| Crystal | Case | Theory | Remark | ⁸⁹Y isotropic hyperfine coupling constant [MHz] | Axial component b of the ⁸⁹Y hyperfine tensor (where A∥ = a + 2b) [MHz] |
|---|---|---|---|---|---|
| C-type Y₂O₃ | O-O pair (Oᵢ–Oᵢ), charge +1, spin 1/2, about C1 symmetry, nucleus: Y with 6 O at 2.16 to 2.32 Å, 2.3 Å from the atom with the most spin | r2SCAN on HSE06 geometries | the isotropic part lacks core polarization | 3.24 | -0.14 |